Computed values

At the PBEsol level, Mg2Cd3S4Te in R3m shows a calculated smallest direct gap of 0.332 eV.

According to GW (G₀W₀@r2SCAN), trigonal Ca₂ZnO₃ in P-3m1 has a calculated smallest direct gap of 5.186 eV.